Simulation summary

Compound  Space group  System  Method  Remark  Result
HfO$_4$Zr  Pc  W dopant on a Hf site, spin magnetic moments of 1 and 0 μB in charge states -5 and -6, respectively  HISS  one charge is never the lowest (negative U); the same atoms are lower as another defect; an unsure charge correction  configuration-coordinate difference ΔQ between the q = -5 and q = -6 equilibrium geometries 5.57 amu^½ Å; largest atomic displacement between the -5 and -6 charge states 0.38 Å
amorphous oxide with a metal composition of In:Ga:Zn = 3:1:2  -  O atom (bonded to 1 In and 3 Zn; 3.07 Å from the defect) at interstitial H (charge -1; as H on metal; nearest metals Zn at 1.6 Å, Zn at 1.7 Å, Ga at 3.1 Å, In at 3.3 Å and In at 3.3 Å)  HSE06 on r²SCAN geometries  such values missed their lab check; a learned potential made the glass; usually not the lowest form at this charge  ¹⁷O QCC (C_Q) -2.15 MHz